According to optB88-vdW//rev-vdW-DF2, the reaction Ru(tmm)(CO)3* → Ru(tmm)(CO)2* + CO* on Ru(10-11) (tmm: trimethylenemethane) (remark: this method puts whole depositions too far uphill) has a reaction energy relative to isolated adsorbed species, without coadsorbate interactions of -0.88 eV.